Computed values

Task: estimate the r2SCAN+rVV10 result for EuHgPb (space group No. 186).
Answer: bulk modulus 47 GPa

Q: What does r2SCAN give for PtCu3Zn4 (space group No. 139)?
A: The bulk modulus is 147 GPa.

Q: What does r2SCAN+rVV10 give for RbFe2Te3 (space group No. 63)?
A: The bulk modulus is 20 GPa.

Task: estimate the r2SCAN+rVV10 result for h-MgO (space group No. 194).
Answer: bulk modulus 140 GPa
In experiments on MgO (phase not stated), the bulk modulus is 166 GPa (293 K, cubic, from single-crystal elastic constants).